According to PBEsol, quadruple perovskite Al$_{4}$Mn$_{3}$YO$_{12}$ (remark: not the ground state) has a largest local magnetic moment (spin contribution) of 3.647 μ_B.
At the r2SCAN+D3(BJ) level, W substituting for Pd in TiPd2 in I4/mmm (1 in 18) shows an electronic DOS in a window of about ±0.4 eV centered on the Fermi energy of 0.668 states/eV per atom.
According to HSE06, CdGeN2 in Pna21 has a theoretical density of 6.751 g/cm³, an average nearest-neighbor distance of 1.951 Å, a length of lattice vector a of 5.620 Å, a unit-cell edge length b of 6.880 Å, a unit cell dimension c of 5.422 Å and an avg. distance from Cd to its 4 NNs of 2.268 Å.
According to r2SCAN, the (100) surface of BaIrRhSi2 in I-4m2 (6.1 Å film) has an electronic DOS in a window of about ±0.2 eV centered on the Fermi energy of 0.499 states/eV per atom.
According to PBEsol+DMFT, the (010) face of monoclinic iron(III) arsenate in No. 14 (12.2 Å thick) (remark: not the ground state) has a maximum long-time d-shell magnetic moment in the paramagnetic phase of 4.718 μ_B and a largest equal-time local magnetic moment of any d shell of 4.745 μ_B.
According to HSE06, the (100) face of Cs$_{2}$GeI$_{4}$ in No. 139 (8.7 Å thick) has a theoretical smallest valence-to-conduction band gap at the same k-point of 1.562 eV.
At the r2SCAN level, Pb$_{8}$Pd$_{7}$ in No. 10 shows an average volume per atom of 22 Å3/atom.
At the r2SCAN+SOC level, the (110) face of Ga$_{2}$Ba$_{3}$ in No. 15 (18.4 Å thick) shows a work function φ of 2.2 eV.
According to r2SCAN, the neutral point defect V$_\text{Ga}$ (site 6 of 6) in AlGa$_{6}$As$_{4}$Sb$_{3}$ in No. 1 (28 atoms per supercell) has a mean radial shift ⟨Δr⟩ of the defect's first neighbours (negative if inward) of -0.291 Å and a greatest distance moved by any host atom of 0.469 Å.
At the PBEsol level, Al$_{2}$CoRh$_{2}$CrTi$_{2}$ in No. 115 (remark: doubtful) shows an electronic DOS in a window of about ±0.4 eV centered on the Fermi energy of 0.557 states/eV per atom and a largest local magnetic moment (spin contribution) of 1.675 μ_B.
At the MS1 level, NbTa$_{3}$Ag$_{4}$O$_{12}$ in No. 229 (remark: doubtful: it includes the strain energy of another functional's geometry) shows an E$_{f}$ of -2.0 eV atom⁻¹.
According to MACE-MPA-0 (machine-learned potential), ZnSnSbBi in No. 160 has an average volume per atom of 34 Å3/atom.
According to PBEsol, the point defect Sb$_\text{As}$ (site 1 of 3) in Mo$_{4}$As$_{3}$P in No. 6 (1 out of 12) has an electronic DOS in a window of about ±0.4 eV centered on the Fermi energy of 0.641 states/eV per atom.
According to HSE06, the (110) face of Ir$_{3}$Ba$_{2}$O$_{8}$ in No. 12 (5.6 Å thick) has a work function φ of 3.4 eV.
At the r2SCAN level, the point defect Pb$_\text{Rh}$ in L12 Rh$_{3}$Ta in No. 221 (1 out of 24) shows a length of lattice vector a of 3.889 Å, an average bond length at the dopant site (12 nearest neighbors) of 2.826 Å and an atomic volume change ΔΩ/Ω$_{0}$ of 1.966 %.
At the PBEsol level, Zr$_{5}$Se$_{4}$ in No. 87 shows an electronic DOS in a window of about ±0.2 eV centered on the Fermi energy of 0.644 states/eV per atom.
According to vdW-DF3-opt1, LiNa$_{3}$S$_{4}$ in No. 21 has an E$_{f}$ of -0.9 eV atom⁻¹.
At the HSE06 level, the (11$\bar{2}$0) face of GaPtTi in No. 194 (8.7 Å thick) shows an electronic DOS in a window of about ±0.2 eV centered on the Fermi energy of 0.415 states/eV per atom.
According to PBEsol, the (100) face of Ga$_{2}$InZnBa in No. 44 (11.3 Å thick) has a surface energy per unit area of 0.8 J m⁻².
According to SCAN+rVV10, the (010) face of IrLaCa$_{2}$ in No. 62 (9.6 Å thick) has a work function φ of 2.7 eV.
At the HSE06 level, Mn substituting for Al (site 1 of 2) in D022 TiAl3 in I4/mmm (1 in 27) shows a substitution energy E$_{sub}$ of 1.0 eV.
At the PBEsol level, the (010) surface of Sc6SbSe5 in C2/m (5.8 Å film) shows an electronic DOS in a window of about ±0.2 eV centered on the Fermi energy of 0.623 states/eV per atom.
At the r2SCAN+D3(BJ)-ATM level, C substituting for P in Rh4SiP in R-3m (1 in 4) shows an electronic DOS in a window of about ±0.4 eV centered on the Fermi energy of 0.481 states/eV per atom.
According to PBEsol, GaIn$_{4}$Te$_{3}$Se$_{2}$ in No. 160 has a lowest zone-centre optic mode frequency (negative when imaginary) of 34.66 cm^-1.